Simulation summary

* InGa4N5 [Imm2]: PBEsol speed of sound (shear waves, polycrystal) 3.792 km/s, Debye temperature from elastic constants 547.6 K
* AuPd5As [P4/mmm]: optB88-vdW DOS within ~0.2 eV of EF 0.476 states/eV per atom
* BeZnSi2Sb3P [P1]: PBEsol bulk modulus K 66 GPa
* MgRu2Al3 [P4/mmm]: PBEsol (remark: without LO-TO splitting) highest phonon wavenumber at q = 0 (without LO–TO splitting) 419 cm⁻¹
* YSF [Pnma]: r²SCAN average high-frequency dielectric constant 4.156, direction-averaged n(0) 2.039
* magnesium osmium oxide (MgOsO4) [P2/c]: PBEsol bulk modulus K 142 GPa
* Sr4NiPtZn2N2 [I4/mmm]: MS-B86bl DOS within ~0.4 eV of EF 0.662 states/eV per atom, mixing enthalpy with respect to P4/mmm Sr2NiZnN and P4/mmm Sr2PtZnN -7.315 meV atom⁻¹
* indium gallium yttrium nitride (InGaY4N6) [Cm]: LDA computed min. direct gap 1.041 eV